Calculated properties

NbVRh2 [P4/mmm] by DFT-r2SCAN -> unscreened Drude plasma energy 5.08 eV, energy of the lowest plasmon mode 9.58 eV, solar absorptivity of the opaque material 36 %, luminous transmittance of a 10 nm thick film 13 %, mean imaginary dielectric constant ε₂ due to interband transitions at wavelengths of 800 to 2500 nm 47
AgCu2VSe4 [P-42m] by DFT-r2SCAN -> G 16.4 GPa, Young's modulus 42.0 GPa, lateral contraction ratio ν 0.28, calculated density 5.21 g cm⁻³, incompressibility K 32.4 GPa, A^U 0.77
BaCa4Cu2N4 [P4/ncc] by DFT-r2SCAN -> electric field gradient V_zz at Ba 26.9 ×10²¹ V/m², Ba quadrupolar asymmetry parameter η_Q 0.00, unsigned quadrupole coupling constant (QCC) of Ba 154 MHz, highest ν_NQR(Ba) 76.9 MHz, electric field gradient V_zz at Ca -4.74 ×10²¹ V/m², Ca quadrupolar asymmetry parameter η_Q 0.35
Y2CoRhO6 [P21/c] by r2SCAN+U shifted to the HSE06 gap -> index of refraction at 589 nm for light polarized 18° from the c-axis 2.57, refractive index n at 17° from [100] (λ = 589 nm) 2.60, n (E ∥ b, λ = 589 nm) 2.69
Zr3Ni2PdAl3 [P-62m] by DFT-r2SCAN -> volume per atom 16.5 Å^3/atom
In4As3P [P-43m] by GW (G0W0 from r2SCAN) -> computed smallest direct gap 0.59 eV, quasiparticle weight at the valence band maximum 0.73, quasi-particle pole strength at the conduction band bottom 0.76, computed band gap in the presence of spin-orbit coupling 0.50 eV, computed direct gap E_g,dir with spin-orbit coupling included 0.50 eV
Sr4OCl6 [P63mc] by r2SCAN+rVV10 shifted to the HSE06 gap -> static index of refraction (electronic only) 1.74, ion-clamped dielectric constant 3.01, real part of the complex refractive index at 589 nm 1.76, zero-frequency electronic birefringence Δn(0) 0.006, optical birefringence at 589 nm 0.006, Abbe number 49
Nb2VZn [P4/mmm] by DFT-r2SCAN -> plasma energy 4.70 eV, root-mean-square Fermi velocity 3.95 ×10⁵ m/s, product of electrical resistivity ρ and carrier mean free path λ 9.22 ×10⁻¹⁶ Ω m², minimum plasma frequency 4.31 eV, ω_p,max 4.88 eV, figure of merit ρλ along the optimal transport axis 8.31 ×10⁻¹⁶ Ω m²
PdAg8 [I4/mmm] by DFT-r2SCAN -> σ_abs/V for a small spherical nanoparticle in water at λ = 400–700 nm 38 μm²/μm³, σ_abs/V for a small spherical nanoparticle in water at λ = 700–1350 nm 1.1 μm²/μm³
TlYBi2O6 [R3] by DFT-r2SCAN -> in-plane electron effective mass m*_ab 3.0 m_0, conduction-band effective mass along c 1.6 m_0
GaCr4S8 [F-43m] by DFT-r2SCAN -> Im ε_inter at ħω = 3 eV 6.9, Im ε_inter at ħω = 5 eV 7.4
KCeThTe6 [Amm2] by r2SCAN+rVV10 -> shortest Te–Te bond length 2.93 Å, Th–Te nearest-neighbor distance 3.16 Å, Ce–Te nearest-neighbor distance 3.18 Å, K–Te nearest-neighbor distance 3.60 Å
TiCo2Pt [P4/mmm] by DFT-r2SCAN -> CIELAB lightness 85, CIE 1976 a* coordinate -1, CIELAB b* 4, chroma C* 4
NbVW2 [Immm] by DFT-r2SCAN -> real part of the dielectric constant at a wavelength of 633 nm -4.1, ε″(633 nm) 25
Y6PtSe5 [C2/m] by DFT-r2SCAN -> wavelength of the reflectance dip 420 nm, reflectivity at the dip 18 %
Na2NpF8 [I4/mmm] by r2SCAN shifted to the HSE06 gap -> n(E ⊥ c) at 589 nm 1.62, index of refraction for c-polarized light (589 nm) 1.67
Ca2PdRuO6 [C2/m] by DFT-r2SCAN -> palladium 4d occupation number per atom 8.1, centroid of the occupied Pd 4d PDOS (E_F = 0) -4.24 eV, ruthenium 4d occupation number per atom 5.7, centroid of the occupied Ru 4d PDOS (E_F = 0) -4.67 eV, oxygen 2p occupation number per atom 5.0, centroid of the occupied O 2p PDOS (E_F = 0) -3.99 eV
La3YP4 [P2/c] by r2SCAN+rVV10 -> C46 18.1 GPa
VCoGa [P63/mmc] by DFT-r2SCAN -> real part of the dielectric constant at a wavelength of 633 nm -11, ε″(633 nm) 22
Hf6Ni7Al16 [Fm-3m] by DFT-r2SCAN -> G 106 GPa, Young's modulus 256 GPa, lateral contraction ratio ν 0.21, calculated density 7.45 g cm⁻³, incompressibility K 146 GPa, A^U 0.08
V2IrC [R3m] by DFT-r2SCAN -> wavelength of the reflectance dip 500 nm, reflectivity at the dip 61 %
CaICl [C2/m] by r2SCAN+rVV10 -> Ca–Cl nearest-neighbor distance 2.73 Å, Ca–I nearest-neighbor distance 3.12 Å
Ba3Mn2V4O14F2 [C2/m] by r2SCAN+U -> E_form -2.84 eV per atom
MnGa2I8 [C2/m] by r2SCAN+U+rVV10 shifted to the HSE06 gap -> n (E ∥ b, λ = 589 nm) 2.15, refractive index n at 18° from [100] (λ = 589 nm) 2.24, index of refraction at 589 nm for light polarized 16° from the c-axis 2.28
YScFe4 [F-43m] by DFT-r2SCAN -> reflectance at a wavelength of 450 nm 51 %, reflectance at a wavelength of 550 nm 59 %, reflectance at a wavelength of 633 nm 61 %, reflectance at a wavelength of 650 nm 61 %
K3La3HfSe8 [R-3m] by r2SCAN+rVV10 -> energy separation ΔE to the next valence band 0.00 eV
ScMoB4 [Immm] by DFT-r2SCAN -> compression modulus 256 GPa
MgIn2Ge [P4/mmm] by DFT-r2SCAN -> average Bader charge of Mg 1.52 e, average Bader charge of In -0.29 e, average Bader charge of Ge -0.94 e
CaMgAu4Zn2 [R-3m] by DFT-r2SCAN -> Im ε_inter at ħω = 3 eV 7.6, Im ε_inter at ħω = 5 eV 3.9
Cs2TlRuI6 [R-3] by DFT-HSE06 -> computed smallest direct gap 1.78 eV
SrPd2F11 [I4/mcm] by DFT-r2SCAN -> Pd–F nearest-neighbor distance 1.83 Å, Sr–F nearest-neighbor distance 2.51 Å
Cs2LiCuCl6 [I4/mmm] by r2SCAN+rVV10 -> distance to the convex hull 24 meV/atom, cohesion energy 3.16 eV per atom, calculated density 3.49 g cm⁻³